Simulation summary

The (010) face of Ga5Co6Hf in Cmmm (6.1-Å-thick slab) was studied in DFT (r2SCAN) (remark: doubtful), where its surface energy γ equals 1.52 J/m2.